Simulation summary

[PBEsol] 3-atom Pt nanocluster on Mo(110) with O occupying threefold hollows in a (2×1) superstructure at 50% of a monolayer, lowest-energy configuration found, surface reaction allowed (remark: the same calculation in r2SCAN+rVV10 missed its lab check; it reacts with the surface, and a lower structure may well be missing): energy per atom relative to the bulk metal = 0.00 eV